1. bare (0001) face of beta-Si3N4, F atom (bonded to Si of the surface; one of 3 alike) of reacted ClF3 (split into Cl (on N) and 3 × F (on Si)), surface concentration Γ = 0.67 nm⁻²: r²SCAN ΔSCF on r²SCAN+rVV10 geometries (remark: its lab check passed, but had no case like this; the surface is metastable, as it has a lower form; other products may be lower) F 1s core ionization energy (relative to the vacuum level of the surface with no adsorbate, calibrated using one experimental peak) 691.36 eV
2. monoclinic ZrO2 (space group P2_1/c, monoclinic), scandium-hydrogen pair (Sc_Zr–H_i), charge +1, spin 1/2, about C1 symmetry, nucleus: O with 3 Zr at 2.02 to 2.24 Å, 2.77 Å from the atom with the most spin: r²SCAN on HSE06 geometries (remark: a lower, rearranged state exists) oxygen-17 quadrupole coupling constant (QCC) -0.98 MHz, site spin magnetisation (Voronoi-cell integration) 0.064 electrons
3. decomposition of SiH2Cl2* to SiH2Cl* + Cl* over silicon-terminated NbSi2(10-12) with preadsorbed fluorine (16.3 atoms/nm²), slab area 1.53 × 10⁻¹⁴ cm² per cell: rev-vdW-DF2 (remark: this method missed its lab check on clean surfaces' barriers; the layer has a lower arrangement that the search missed; the barrier may be far too high, as the path may not begin at the reactant's lowest pose; the surface itself rearranges; counts from the reactant's rearranged layer; the top may be too high, as its layer is in a higher form than the reactant's; may include a further rebuilding of the surface) apparent activation barrier, referenced to the gas-phase reactant 5.07 eV
4. gas-phase reaction AlCp3 → AlCp2 + Cp: a collision-limit estimate on ωB97M-V//PBE0-D3(BJ) (remark: not checked against measurements) upper-limit estimate of log10(k∞ / s⁻¹) at T = 200 °C -9.4, upper-limit estimate of log10(k∞ / s⁻¹) at T = 300 °C -4.2, upper-limit estimate of log10(k∞ / s⁻¹) at T = 400 °C -0.5
5. wurtzite AlN with Mg on 16.7% of the cation sites and Ti on 16.7% of the cation sites, (0001) film at +3% biaxial strain, one quasi-random Al32Mg8Ti8N48 cell, uniform polarization reversal through the layered hexagonal structure: r²SCAN+rVV10 (remark: not checked against measurements) ΔEsw (switching barrier) 68.3 meV per formula unit, reaction energy of polarization switching, E_final − E_initial, without dopant rearrangement -2.0 meV per formula unit, spontaneous polarization Ps (half the switched charge along c) 105.5 μC/cm2
6. W (space group Im-3m, cubic), randomly distributed substitutional Mo on W sites, concentration of 12.0 per 100 host sites: DFT-PBEsol density 18.6 g cm⁻³, (V − V_perfect)/V_perfect at equal number of lattice sites (uncertainty ≥ 0.5 pp) -0.3 %
7. Σ3 (111)[1-10] symmetric tilt grain-boundary diffusion of interstitial F in CsCl-type RhAl: RPBE (remark: not checked against measurements) defect segregation energy, E_seg, from the RhAl bulk to the boundary (negative for attraction) -1.86 eV
8. cobalt interstitial in amorphous La2O3, EF at midgap: PBEsol on r²SCAN geometries (remark: not checked against measurements; a learned potential made the glass; this method may prefer other sites) most stable charge state 1 e
9. B-O bond-breaking step in the acid hydrolysis of borosilicate glass by aqueous H3O⁺ (cluster model B(OH)2-OSi(OH)3), associative pathway, 2 additional explicit waters, etchant concentration 1 mol/L: ωB97M-V/SMD//B3LYP-D4 (remark: this method missed its lab check; in ωB97M-V/SMD it lies below a neighboring minimum, so is no barrier from that side; a structure keeps a stray imaginary mode; probably too high, as the hydronium must stay beside the bond) Gibbs free energy change from the isolated reactants to the second transition state (hydrogen transfer) at 25 °C 60.6 kJ/mol
10. a-GaZnO (Ga:Zn = 1:1), O atom (neighbours Ga at 1.84 Å (which has 5 O), Ga at 1.88 Å (4 O), Zn at 1.96 Å (4 O)), defect-free, melt-quenched sample 3, broadened by 1 eV, energy scale aligned to the experimental peak of ZnO: r²SCAN with half a core hole (remark: such values missed their lab check; a learned potential made the glass) O K-edge absorption onset at a cross section of 0.25 Mb 531.99 eV, center of mass of the O K-edge XAS spectrum between 528 and 548 eV 539.58 eV, X-ray absorption peak energy Ep (O K edge, 1st of 3 peaks) 534.5 eV, position of the 2nd of 3 oxygen K-edge absorption peaks 538.2 eV, O K-edge XANES peak position (peak 3 of 3) 541.9 eV
11. In3AlAs4 (space group P-43m), interstitial Pt, an ordered alloy: DD-RSH-CAM (remark: a lower state may be missing; this method missed its lab check) highest stable charge state 1 e, lower limit of the stable charge states 0.00 e
12. NbAl3 (space group I4/mmm), Sb migration by the vacancy mechanism, on Al's site, paired with a vacancy of Al, rich limits set by the pure elements or spontaneous vacancies, ignoring other compounds: DFT-r2SCAN (remark: this method missed its lab check; diffusion in real samples may be far faster) activation energy of diffusion with equilibrium vacancies, Nb-rich 2.18 eV, activation energy of diffusion with equilibrium vacancies, Al-rich 2.83 eV
13. OH-terminated amorphous InGaZnO4 (6.9 OH nm⁻²), band of the bend of OH bonded to Ga and In (the 4th highest in wavenumber of 5 such; one mode per cell) at the reacting site after the step O-SiH2(NEt2)* + H2O → O-SiH2(OH)* + HNEt2 (earlier: SiH2(NEt2)2 binds at O-H and loses NEt2 as HNEt2), computational cell 1.2 nm² in area: r²SCAN+rVV10 (remark: not checked against measurements; one small patch, and a learned potential made the glass; the product may have lower forms) IIR per cell (E ⊥ surface) 8.1 km/mol
14. the reaction Si3H8* → SiH3SiH2SiH2* + H* on Si-terminated TaSi2(10-12) precovered with 3.9 N(CH3)2 per nm², 1.53 nm² cell: harmonic transition-state theory on RPBE//rev-vdW-DF2 (remark: the surface itself rearranges; the layer rearranges into a higher form than its reference, and a lower one may exist; an adsorbed state may be short-lived) log10 of the reverse rate coefficient in s⁻¹ per surface site at 300 °C, for unit coverages of the reacting species 3.1
15. amorphous Ga-Zn oxide (Ga:Zn = 2:1), O atom (bonded to 2 Ga and 1 Zn; 2.58 Å from the defect) at an O vacancy holding two H (charge 0; as two H on metals; the missing O was bonded to 3 Ga; nearest metals Ga at 1.8 Å, Ga at 2.1 Å, Ga at 2.2 Å, Zn at 3.4 Å and Ga at 3.5 Å): LAK on r²SCAN geometries (remark: such values missed their lab check; a learned potential made the glass) C_Q(¹⁷O) 5.10 MHz
16. NiSi2 (space group Fm-3m, cubic), O_i migration, exposed to O2 at 1 bar, extrapolated from infinite dilution, ignoring compound formation: r²SCAN + harmonic transition-state theory (remark: not checked against measurements; beyond the dilute limit, so only a formal value) log10 permeability in atoms/(m·s) at 100 °C 18.7, log10 permeability in atoms/(m·s) at 400 °C 18.5, log10 permeability in atoms/(m·s) at 800 °C 18.5
17. interstitial germanium near the interface of a HfO2/SiO2 stack on Si0.75Ge0.25(001) strained to the Si lattice, 7.0 Å into the Si0.75Ge0.25 from interface 4, the lower (001) face of Si0.75Ge0.25 against SiO2, bonded to 2 Ge + 4 Si at charge +2, bonded to 3 Si at charge -2: DFT-HSE06 (remark: one site in one model; this method missed its lab check) E(0/-1) − EV, with EV of Si0.75Ge0.25 0.89 eV, E_CBM(Si0.75Ge0.25) − ε(0/-1) 0.02 eV, E(0/-1) − EV, with EV of amorphous HfO2 4.37 eV, conduction band minimum of amorphous HfO2 minus the (0/-1) charge transition level 1.19 eV, E(0/-1) − EV, with EV of amorphous SiO2 4.94 eV, conduction band minimum of amorphous SiO2 minus the (0/-1) charge transition level 2.54 eV
18. amorphous Ga-Zn oxide (Ga:Zn = 5:1), O atom (neighbours Ga at 1.89 Å (which has 4 O), Ga at 1.90 Å (4 O), Ga at 2.02 Å (5 O), Ga at 2.05 Å (5 O); 3.69 Å from the defect) at an O vacancy (charge +2; the missing O was bonded to 3 Ga; nearest metals Ga at 1.8 Å, Ga at 1.9 Å, Ga at 2.6 Å, Ga at 3.2 Å and Ga at 3.3 Å): HSE06 ΔSCF on r²SCAN geometries (remark: not checked against measurements; a learned potential made the glass; includes a lasting rearrangement of the glass; without the cell's charged background, about 0.2 eV higher per unit of positive charge) O 1s core-level shift (CLS) from the mean O binding energy in the pristine film 1.00 eV
19. SiCl3CH3–NiSi(010) adsorption system (nickel/silicon surface termination, Miller indices in the b < a < c setting): rev-vdW-DF2 carbon–hydrogen bond length in the adsorbate 1.10 Å, carbon–silicon bond length in the adsorbate 1.84 Å, r_max(Si–Cl), adsorbate-internal bonds 2.07 Å
20. α-Al2O3, calcium-copper pair (Ca_Al–Cu_i), charge +1, spin 1/2, about C1 symmetry, nucleus: O with 1 Cu at 1.86 Å, 3 Al at 1.87 to 2.08 Å and 1 Ca at 2.31 Å, 1.86 Å from the atom with the most spin: r²SCAN on HSE06 geometries oxygen-17 quadrupole coupling constant (QCC) -2.99 MHz, site spin magnetisation (Voronoi-cell integration) 0.127 electrons
21. YAl (space group Cmcm), antisite disorder, long-range order parameter 0.75, where 1 is ordered and 0 random: r²SCAN on PBEsol geometries (remark: even the perfect host changes shape in PBEsol, so it may not keep this structure; the lattice partly rebuilt itself on relaxing; a cell changed shape, which a film might not allow) estimated relative weight of Y states in the Fermi-level PDOS 92 %, estimated relative weight of Al states in the Fermi-level PDOS 8 %
22. (2×2)-O/Ir(111), 0.25 ML in fcc hollow sites, band of the C-H stretch of CH bonded to two C and Ru (the higher in wavenumber of 2 such; 7 modes per cell) at the reacting site after the step Ru(EtCp)2 → C14H17Ru* + H* (Ru(EtCp)2 dissociates at a C-H bond of an ethyl's CH3), computational cell 1.0 nm² in area: r²SCAN+rVV10 (remark: not checked against measurements; the product may have lower forms) IIR per cell (E ⊥ surface) 10 km/mol
23. Ni2Si (space group Pnma, orthorhombic), sulfur trapped by the silicon vacancy: DFT-r2SCAN (remark: not checked against measurements; the small cell strains the interstitial, raising its energy) common logarithm of the vacancy content per matrix atom that puts half of the S in S–vacancy complexes at 100 °C -63.4, common logarithm of the vacancy content per matrix atom that puts half of the S in S–vacancy complexes at 400 °C -35.4, common logarithm of the vacancy content per matrix atom that puts half of the S in S–vacancy complexes at 800 °C -22.3
24. Mo_6/m-WO3(001) (clean surface), lowest-energy structure found, unreacted with the surface: DFT-PBEsol (remark: the same calculation in r2SCAN+rVV10 missed its lab check; an atom lies within the surface; includes a change of depth between the clusters; rests on an intact structure that is metastable against reacting with the surface) E_3 + E_3 − EN (adsorbed clusters, N the total number of atoms) -0.41 eV